DFT results

Formula; Case; Functional; Remark; ¹¹⁵In nuclear quadrupole coupling constant (C_Q) [MHz]
amorphous InGaZnO4 (a-InGaZnO4); "In atom (bonded to 5 O; 3.78 Å from the defect) at an O vacancy holding one H (charge +1; as H on metal; the missing O was bonded to 2 In and 1 Ga; nearest metals Ga at 1.9 Å, In at 2.1 Å, In at 2.7 Å, In at 3.5 Å and In at 3.6 Å)"; LAK on r2SCAN geometries; "such values missed their lab check, which had only other elements; a learned potential made the glass; the sign means little, as η is near 1"; 84